First-principles data

formula	symmetry	case	functional	work function φ [eV]
In2Te	-	(110) film, about 12 Å thick, with Au for the outermost In	rMS-RPBEl	4.14
Nb8 Pt1	-	(110)-cut slab, approx. thickness 14 Å, Ta instead of the outermost Nb	DFT-r2SCAN	4.84
LaAg8Te6	R-3	(10-11) surface, 12.6 Å film	DFT-PBEsol	5.18
Ca2AuGa	P4/mmm	(110) surface, 7.6 Å film	DFT-PBEsol	3.29
Mo2 Ta5(001) surface	C2/m	film 14.3 angstroms in thickness	DFT-HSE06	3.71
V2RhGa	I4/mmm	(100) surface, 4.1 Å film	DFT-PBEsol	4.59
WAs2	Cmc21	(010) surface, 5.9 Å film	rev-vdW-DF2	5.08
Mo1 Ta1 W1(100) surface	Fmm2	film 6.4 angstroms in thickness	DFT-r2SCAN	3.97